Within DFT (PBEsol), B2AsSb (R3m) (-3% uniaxial strain along [1-100]) is found to have an atomic volume of 15.5 Å3/atom.
tetragonal RhCuMo2 (I4/mmm, #139) was studied in r2SCAN+rVV10, where its E_f equals 0.10 eV atom⁻¹.
orthorhombic Ga2Rh2Y (Fmmm, #69) was studied in DFT-LDA, where its density of states N(E) averaged over approximately E_F ± 0.4 eV equals 0.481 states/eV per atom.
orthorhombic SnW2Ti (Ama2, #40) was studied in r2SCAN meta-GGA, where its D_calc equals 13.22 g/cc, its average nearest-neighbour interatomic distance equals 2.616 Å, its unit-cell parameter a equals 5.162 Å, its b-axis lattice constant equals 7.201 Å, its cell parameter along the c axis equals 7.218 Å and its ⟨d_NN⟩ (W site, 14-fold coordination) equals 2.974 Å.
Within DFT (PBEsol), orthorhombic MoW2TaN4 (Pmm2, #25) is found to have a Debye characteristic temperature from elastic data of 572.6 K.
hexagonal BaLiP (P63/mmc, #194) was studied in PET-MAD-S 1.6 (machine-learned potential), where its atomic volume equals 25.5 Å3/atom.
cubic AlOsMoLi (F-43m, #216) was studied in PET-OMat-S (machine-learned potential) (remark: without LO-TO splitting), where its top zone-centre optical mode equals 464 cm⁻¹.
Within r2SCAN meta-GGA, monoclinic GaBrI2 (C2/m, #12) (remark: doubtful: it includes the strain energy of another functional's geometry) is found to have an E_f of -0.86 eV atom⁻¹.
Within r2SCAN+D3(BJ), trigonal PGaSO6 (P312, #149) is found to have a computed energy band gap of 1.17 eV.
Within vdW-DF3-opt2, orthorhombic Al3GaN3P (Amm2, #38) (remark: without LO-TO splitting) is found to have a top zone-centre optical mode of 590 cm⁻¹.
orthorhombic MoRuV6 (Amm2, #38) was studied in DFT (PBEsol), where its lowest zone-centre optic mode frequency (negative when imaginary) equals 197.9 cm⁻¹, its electron-phonon coupling strength λ equals 0.477 and its electronic mean free path ℓ at room temperature equals 5.322 nm.
Hf4AsGaN2 (P-6m2) was studied in DFT (PBEsol), where its lowest zone-centre optic mode frequency (negative when imaginary) equals 69.67 cm⁻¹, its basal-plane ρ_e-ph at room temperature equals 33.68 μΩ-cm, its e-ph resistivity at room temperature (I ∥ c) equals 66.50 μΩ-cm, its electron-phonon coupling strength λ equals 0.458 and its electronic mean free path ℓ at room temperature equals 5.581 nm.
Measurements on unstrained MgSe (zinc blende, F-43m) find a band gap of 4.05 eV (300 K). B4 magnesium selenide (-3% biaxial strain in the (10-10) plane) was studied in LMBJ, where its computed minimum direct band gap equals 4.004 eV.
tetragonal Ta4C (I41/amd, #141) (on the lattice of V4C) was studied in DFT (PBEsol), where its density of states N(E) averaged over approximately E_F ± 0.2 eV equals 0.606 states/eV per atom.
Within PBEsol+D4, tetragonal MgNa2SiSe4 (I-42m, #121) is found to have a harmonic average of the effective mass of holes over crystal directions of 0.753 mₑ, a G_H of 14.59 GPa, a modulus of elasticity (Hill average) of 38.14 GPa, a stiffness matrix element C11 of 45.96 GPa and a stiffness matrix element C12 of 26.19 GPa.
CdGaAlSSe3 (P1) was studied in DFT (PBEsol), where its lowest zone-centre optic mode frequency (negative when imaginary) equals 64.36 cm⁻¹, its average electronic part of the relative permittivity equals 6.673 and its directionally averaged long-wavelength refractive index equals 2.583.
Ca2AuGa (Fm-3m) was studied in PBEsol+D3, where its atomic volume equals 22.7 Å3/atom.
Within HSE06 hybrid DFT, trigonal YLa3S6 (P3m1, #156) is found to have a computed energy band gap of 3.03 eV.
Within DFT (PBEsol), orthorhombic GaZnPO (Pca21, #29) is found to have an atomic volume of 15.5 Å3/atom.
Ti (P6/mmm) (+1.2% uniaxial strain along [1-100]) was studied in AM05, where its mean magnitude of the group velocity on the Fermi surface equals 2.151 10⁵ m/s.
Within DFT (PBEsol), Fe4Si3Ge (Im-3m) is found to have an E_f of -0.47 eV atom⁻¹.
Pt4Sb (I4/m) was studied in HSE06 hybrid DFT (remark: doubtful: the cell is unstable against strain in DFT), where its stiffness matrix element C11 equals 263.1 GPa, its stiffness matrix element C12 equals 255.0 GPa, its stiffness matrix element C13 equals 164.8 GPa, its stiffness matrix element C33 equals 237.8 GPa and its stiffness matrix element C44 equals 4.85 GPa.
Within PET-OMat-S (machine-learned potential), cubic Ru3IrSr8 (Pm-3m, #221) is found to have an atomic volume of 32.2 Å3/atom.
orthorhombic Bi4Se3O4 (Amm2, #38) (-2.4% biaxial strain in the (010) plane) was studied in DFT (PBEsol), where its E(ε) − E(0) equals 8.678 meV/atom and its ⟨σ_∥⟩ (tension positive) equals -3.062 GPa.